CsBe4As3 (P4/mmm)
functional: mTASK
directional harmonic mean hole mass ⟨1/mh*⟩⁻¹: 0.337 m_0